Computed values

Compound  System  Functional  Remark  Lower-bound log₁₀ uptake-rate ratio, TiN(100)/SiO2, at 150 °C  Lower-bound log₁₀ uptake-rate ratio, TiN(100)/SiO2, at 250 °C  Lower-bound log₁₀ uptake-rate ratio, TiN(100)/SiO2, at 350 °C  Upper bound on log10(r_TiN(100)/r_SiO2) at 150 °C  Upper bound on log10(r_TiN(100)/r_SiO2) at 250 °C  Upper bound on log10(r_TiN(100)/r_SiO2) at 350 °C
bare TiN(100) versus amorphous SiO2 with 4.1 OH per nm²  initial uptake of (benzene)(1,3-cyclohexadiene)ruthenium with no inhibitor, precursor at 10 Pa  transition-state theory on rev-vdW-DF2//r2SCAN+rVV10 (no better than guessing on published processes)  this method missed its lab check on sticking probabilities; first steps on ideal surfaces, not a film's selectivity; one patch of a glass that a learned potential made; the limits are for a further step that takes 1 s or no time; the slab has a lower form; this approach missed its lab check on selectivity; uptake on SiO2 may be too low; uptake on TiN(100) may be too high  2.7  3.2  3.3  6.0  8.5  10.0